DFT results

Formula; Symmetry; Case; Functional; Remark; Result
YSi3N5; P212121; Si on N's site, site 4a at 0.18 0.7 0.7, in the growth that favours it most; r2SCAN with HSE06 band edges; further charges may be stable; formation energy with Fermi level at valence band top (charge +2) -0.19 eV
CrRh6Al; P4/mmm, #123; -; r2SCAN; -; Curie Weiss temperature -127 K
SrY2O4; Fd-3m; V on Y's site, in the growth that favours it most; r2SCAN with HSE06 band edges; -; formation energy with Fermi level in mid gap 0.81 eV
C20H15AuN2Sn; C2/c, #15; 197Au nuclear gamma resonance (NGR) spectrum; r2SCAN+rVV10; -; "quadrupole splitting (Au) -9.79 mm/s; field gradient Vzz (Au) -92.1 ×10²¹ V/m²; field gradient's asymmetry (Au) 0.13"